DFT results

PBE+U predicts that C1 Mn2 O4 (Fddd) has a magnetic moment per atom of 0.00 μB per atom.